We ran r2SCAN on one B atom captured by the Si monovacancy in CoSi2 [Fm-3m, No. 225] (B adjacent to 4 Co and 3 Si) and found that its B LVM energy (lowest of 3 modes, fixed host) is 42 meV, its B vibrational energy ħω (middle of three modes, frozen host lattice) is 42 meV and its energy of the highest of the three local vibrational modes of B in a frozen host lattice is 75 meV. We ran r2SCAN on one B atom captured by the C monovacancy in ZrC [Fm-3m, No. 225] (nearest neighbors of B: 6 Zr) and found that its B LVM energy (lowest of 3 modes, fixed host) is 69 meV, its B vibrational energy ħω (middle of three modes, frozen host lattice) is 69 meV and its energy of the highest of the three local vibrational modes of B in a frozen host lattice is 69 meV.